Ag3PS4 (space group I-42m) was studied in HSE06+D3, where its formation enthalpy equals -0.24 eV/atom.
LiCa2Pt2 (space group Immm) was studied in DFT-PBEsol, where its lowest principal resistivity ρ_min at 300 K (phonon scattering only) equals 4.80 micro-ohm cm, its resistivity anisotropy ρ_max/ρ_min equals 2.35, its Ziman resistivity ρ_e-ph at T = 77 K equals 1.39 micro-ohm cm, its phonon-limited TCR at 300 K equals 0.36 % per K, its τ_Drude(300 K) equals 27.8 fs and its plasma frequency (PBEsol) equals 4.83 eV.